the gas-phase reaction BF3(NH2Me) → BF3 + MeNH2 was studied in ωB97M(2)//PBE0-D3(BJ) (remark: this method missed its lab check), where its reaction enthalpy for bond cleavage at 298 K equals 107.2 kJ/mol.